Calculated properties

phonons alone in PBEsol, at 300 K gives AlTiMg2B8 [No. 191] an electron λ_mfp(300 K) of 24.6 nm.
r2SCAN predicts that Ag3Mn [No. 74] has a largest atom-resolved magnetic moment of 4.29 μB, a volume magnetization μ0M of 0.00 T, a magnitude of the spin polarisation P at the Fermi energy of 0.00 % and a lowest energy among non-FM spin configurations, referenced to FM of -102 meV per magnetic atom.
r2SCAN gives InHg2Ag3 [No. 13] a Fermi velocity (RMS average) of 12.17 10⁵ m/s, an ωp (E ∥ a) of 7.26 eV, a b-axis plasma frequency of 6.84 eV and a c-axis plasma frequency of 7.74 eV.
r²SCAN+rVV10 predicts that Ba2CaSb2 [Pnma] has a mass density of 4.86 g/cm3, an energy relative to the most stable decomposition products of 5 meV per atom and a cohesive energy (E_coh) of 3.74 eV per atom.
Meep, on r²SCAN+rVV10 gives Ta2HfSb [No. 131] a contrast for dense lines and spaces on the mask of 94.7 % and a reticle-induced offset in best focus between two pitches of 6.0 nm.
r²SCAN+U gives MnLi2F4 [No. 91] a formation energy of -3.05 eV per atom.
r2SCAN gives PdFe3 [No. 225] a magnetic moment per atom of 2.31 Bohr magnetons per atom.
r2SCAN predicts that GaYH [No. 63] (spin-orbit: if heavy) has a lowest principal value of ρe-ph at 300 K from r2SCAN with any correction for spin-orbit interaction of 23.33 micro-ohm cm, a resistivity along the most resistive direction divided by that along the least resistive (r²SCAN, any spin-orbit correction included) of 1.57, an electron-phonon resistivity at 77 K in the Ziman approximation of 4.83 micro-ohm cm, a phonon-limited TCR at 300 K (r2SCAN, including any SOC correction) of 0.397 % per K, an electron Drude lifetime τD at T = 300 K from r2SCAN, with spin–orbit correction if any of 8.3 fs and an ωp (r2SCAN + SOC correction, if any) of 4.51 eV.
r2SCAN predicts that Gd2Si3O9 [No. 193] has a modulus of elasticity in shear of 37 GPa and a Young's modulus of 102 GPa.
r2SCAN predicts that the (111) surface of Be2CuNi [No. 225] (spin-paired calculation) has a surface energy of 2.32 J/m2.
r²SCAN+rVV10 predicts that Ni2TeS3 [No. 166] has a mass density of 5.13 g/cm3, an energy relative to the most stable decomposition products of 92 meV per atom, a cohesive energy (E_coh) of 3.91 eV per atom and an electronic DOS g(EF) of 0.44 per eV per atom.
r2SCAN predicts that MoPt2O4 [No. 15] has a formation energy of -1.31 eV per atom.